- Co substituting for Si at the Σ3 (112)[1-10] symmetric tilt grain boundary in fluorite CoSi2, areal solute density 2.89 atoms/nm²: r2SCAN shortest Co-Co distance 2.35 Å, shortest Co-Si distance 2.38 Å, Bader charge of the Co solute 0.02 e, expansion normal to the boundary, relative to the clean one -0.08 Å